r2SCAN run on Mn3Hf3Ge2Si [P-62m] finished: absorption of a small sphere in water (400 to 700 nm) = 14 μm²/μm³, absorption of a small sphere in water (700 to 1350 nm) = 4.6 μm²/μm³